- Fe6SnSi (#123), point defect Sb_Sn, 1/4 substitution: PBEsol electronic density of states near the Fermi level (within about 0.4 eV) 0.882 states/eV per atom, spin polarization near EF -13.22 %, total magnetization of the cell 43.1 Bohr magnetons, maximum atom-resolved spin moment 2.667 Bohr magnetons
- NaZnSeH (#166), point defect Cu_Zn, 1/8 substitution: LDA (remark: doubtful: the moment doesn't fit the electron count, so bands are partly filled on this k-mesh) total magnetization of the cell 0.883 Bohr magnetons, maximum atom-resolved spin moment 0.249 Bohr magnetons